First-principles data

With r2SCAN-D4//ωB97X-D3(BJ), we obtain for the gas-phase dissociative electron attachment e⁻ + HfMeF2 → HfMeF + F⁻ (remark: not checked against measurements; the spin-orbit correction may lower a closed shell slightly too much) a reaction threshold energy from thermochemistry at 0 K of 3.73 eV.
Calculations on an isolated neutral Cl–Ni atom pair (lowest electronic state found, positive if the Ni end is positive) with scalar-relativistic r2SCAN yield a μ at 0.2 Å separation of 0.92 D, a μ at 0.25 Å separation of 0.63 D, a μ at 0.3 Å separation of -4.14 D, a μ at 0.35 Å separation of -3.07 D, a μ at 0.4 Å separation of -2.97 D and a μ at 0.45 Å separation of -2.83 D.
With HSE06 on r2SCAN+rVV10 geometries, we obtain for Pca2₁ HfO2 with 6.25% Al on cation sites, compensated by vacancies on 1.56% of O sites ((111) film at -2% biaxial strain, one quasi-random Hf30Al2O63 cell, uniform polarization reversal through the tetragonal structure) (remark: the polar phase is strongly distorted; the tetragonal structure is distorted) a calculated band gap (at the transition state) of 5.15 eV.
Calculations on an In atom (bonded to 5 O; 3.77 Å from the defect) at interstitial H (charge -1; as a hydroxyl; nearest metals Zn at 2.3 Å, In at 2.5 Å, In at 2.6 Å, In at 3.0 Å and Ga at 3.5 Å) in amorphous InGaZnO4 of low density (5.53 g/cm³) with LAK on r2SCAN geometries (remark: such values missed their lab check, which had only other elements; a learned potential made the glass; metals trap two of the electrons, and in HSE06 such forms are almost never as stable as charge +1; includes a lasting rearrangement of the glass) yield a ¹¹⁵In NQCC (C_Q) of 316 MHz.
With ωB97M-V//r2SCAN+rVV10, we obtain for WCl5 on Si(111) whose top Si atoms each carry one H (coverage 0.87 per nm², intact) (remark: not checked against measurements) an adsorption energy, defined as E(adsorbate/surface) − E(surface) − E(free adsorbate) of -0.45 eV.
With DD-PBE0 on HSE06 geometries, we obtain for phosphorus replacing silicon neighboring a missing nitrogen atom (P_Si–v_N) in beta-Si3N4 [P6_3/m, No. 176] (charge -1, spin 1/2, on the N site with 3 Si at a mean 1.74 Å, about C1 symmetry, nucleus: Si with 4 N at 1.71 to 1.74 Å, 3.03 Å from the atom with the most spin) (remark: this charge is never the stable one) a net unpaired spin inside the atomic Voronoi polyhedron of 0.011 electrons.
Calculations on wz-GaN (stress-free) with r2SCAN (remark: not checked against measurements) yield an open-circuit longitudinal sound velocity along the c axis of 8.14 km/s.
With r2SCAN + Boltzmann transport with a constant mean free path, we obtain for YPdGa [Pnma] (r2SCAN structure, axes b < a < c) (remark: this method missed its lab check; the bands' parts of the mean Hall coefficient nearly cancel, so unequal scattering could change even its sign) an initial slope dρ_H/dB of the ordinary Hall resistivity for B ∥ a at 295 K (negative if electron-like) of -1.22 ×10⁻¹⁰ m³/C, an ordinary Hall effect (OHE) coefficient in a weak b-axis magnetic field at 295 K (negative for electrons) of -1.75 ×10⁻¹⁰ m³/C, an initial slope dρ_H/dB of the ordinary Hall resistivity at 295 K for B ∥ c (negative if electron-like) of -0.293 ×10⁻¹⁰ m³/C and an ordinary RH at 295 K (low-field limit, directional average, negative if electron-like) of -1.09 ×10⁻¹⁰ m³/C.
Calculations on the gas-phase ion-pair formation e⁻ + Ta(NtBu)(OH)3 → Ta(NtBu)(OH)2⁺ + OH⁻ + e⁻ with r2SCAN-D4//ωB97X-D3(BJ) (remark: not checked against measurements) yield a reaction threshold energy from thermochemistry at 0 K of 10.60 eV.
With r2SCAN+rVV10//rev-vdW-DF2, we obtain for AlH(CH3)I_ads → AlH(CH3)_ads + I_ads on aluminum-terminated Al3Ta(110) (remark: this method puts whole depositions too far uphill) a reaction energy with each species adsorbed separately of 0.35 eV.
With ωB97X-D3(BJ), we obtain for the activated complex in the gas-phase addition reaction between RuOF4 and NH3 that gives Ru(NH2)(OH)F4 (singlet path) (remark: spin-contaminated) an imaginary frequency ν‡ (absolute value) of 1063 cm^-1, a sum of Hirshfeld charges on the atoms of the first reactant of -0.10 e and a magnitude of the net spin population on the first reactant's atoms of 0.02.
Calculations on the gas-phase reaction Ru(EtCp)(dmpd) + Si(OH)(NH2)3 → Ru(OSi(NH2)3)(EtCp) + Hdmpd (second reactant: a molecular model of a silanol on nitride; surface modeled: silicon nitride; Hdmpd: 2,4-dimethyl-1,3-pentadiene, dmpd: 2,4-dimethylpentadienyl) with transition-state theory with Eckart tunneling on PBE0-D3(BJ)//ωB97X-D3(BJ) (remark: not checked against measurements; part of the path wasn't followed, so the barrier may be higher) yield a log10 k at 100 °C (high-pressure limit, k in cm³ molecule⁻¹ s⁻¹) of -26.6, a log10 k at 200 °C (high-pressure limit, k in cm³ molecule⁻¹ s⁻¹) of -24.5, a log10 k at 300 °C (high-pressure limit, k in cm³ molecule⁻¹ s⁻¹) of -23.1 and a log10 k at 400 °C (high-pressure limit, k in cm³ molecule⁻¹ s⁻¹) of -22.1.